Simulation summary

Calculations on a neutral missing Cd atom in MgCdZn₄Te₆ (No. 156) (vs. pure elements, 48 atoms/cell) with DFT-HSE06 (remark: doubtful: it includes the strain energy of another functional's geometry) yield a formation energy of 3.04 eV.